1. GaZn4Ca5 [P4/mmm], (1 0 1) surface plane, slab thickness = 14.2 Å: r2SCAN γ_surf 0.89 J m⁻²
2. Al2MgO4 spinel, Cu substituting for Mg (Cu_Mg), with 12.5% copper: PBEsol cell spin magnetic moment 1 μB, maximum local spin moment 0.624 μB
3. Sr2Ag2In [C2/c], (100) surface, 10.3 Å film: LDA (remark: doubtful: it includes the strain energy of another functional's geometry) γ_surf 0.68 J m⁻²
4. Pb2SrTe2Se [C2]: PBEsol atomic volume 32.5 A^3/atom
5. SnGe3 [R-3m]: HSE06 DOS within ~0.4 eV of E_F 0.037 states/eV per atom
6. WZr3N6 [Cmc21], Mo substituting for W (Mo_W), site fraction 1/4: LDA (remark: doubtful: it includes the strain energy of another functional's geometry) substitution energy 0.27 eV
7. PbSr4Se5 [I4/m], (1 0 0) surface plane, slab thickness = 19.6 Å: r2SCAN E_vac − E_VBM 4.46 eV
8. Li6S2Se [I4/mmm], (1 0 1) surface plane, slab thickness = 7.9 Å: HSE06 calculated E_g 4.27 eV
9. AuAl [Pnma], (100) surface, 6.2 Å film: v2-sregTM vacuum work function 4.39 eV
10. Ag2Pd9Nb [P4/mmm]: r2SCAN lattice constant a 3.950 angstrom, lattice constant c 11.86 angstrom
11. MoSTe [Imm2], two-dimensional structure, 2L: HSE06 calculated E_g 1.47 eV
12. Ga6Sc4Y2La3 [F222]: r2SCAN formation enthalpy -0.56 eV/atom
13. Ti3HfO8 [Cm], neutral native Ti interstitial (Ti_i), supercell size: 36 atoms, reference: pure elements: HSE06 energy of formation 0.27 eV
14. β-cristobalite-type GeO2 [I-42d]: PBE0@PBE calculated smallest direct gap 6.771 eV; vs observed: GeO2 (rutile, P42/mnm): optical gap = 5.35 eV (direct-allowed transition)
15. Al2B4As3PSb2 [Cm]: r2SCAN hole effective mass (harmonic mean over directions) 0.251 m_e, G_Hill 74.85 GPa, Hill-averaged Young's modulus 179.5 GPa, ΔE_mix vs. P3m1 AlB2P2Sb and P3m1 AlB2As2Sb -22.15 meV atom⁻¹, Poisson's ratio (Hill) 0.199, Vickers hardness (empirical model) 11.30 GPa
16. Pb6SnTe7 [R-3]: LDA calculated widest DOS gap near the Fermi level E_F 0.390 eV, calculated ε(lowest unoccupied) − ε(highest occupied) 0.390 eV